Compound & Space group & Method & Remark & Energy per atom referenced to the Cm-ordered phase with 100% unlike pairs [meV atom⁻¹] \\
\hline
Ag$_{2}$CuAl & C2/c & TPSS & doubtful: it includes the strain energy of another functional's geometry & 4.932 \\
SnCdO2 & I4mm & PBE+D3(BJ) & - & 10.65 \\